Formula, System, Theory, Remark, "Ionization energy of occupied level 4, counted from the highest, degenerate levels grouped [eV]"
gaseous H2Se, name: hydrogen selenide, G0W0@ωB97X-D3(BJ)//ωB97X-D3(BJ), not checked against measurements, 23.0